First-principles data

crystal, case, functional, remark, "ε_11^S (static, ⊥ c)", ε_∥(0) for E ∥ c at fixed strain
"columnar-ordered Sc-substituted wurtzite GaN (Sc on 33.3% of cation sites, filled columns parallel to the c axis)", "stress-free, Ga32Sc16N48 cell", HSE06, not checked against measurements, 10.33, 12.28